| formula | space group | case | theory | result |
|---|---|---|---|---|
| CoCu6Al7 | P2/m | +0.75% biaxial strain in the (001) plane | r²SCAN | longest distance from Cu to its first shell of neighbours 2.989 Å; strain normal to the (001) plane -1.007 % |
| C8H12S4 | P-1, #2 | at 1 GPa | rVV10 | volume 10.2 Å³/atom |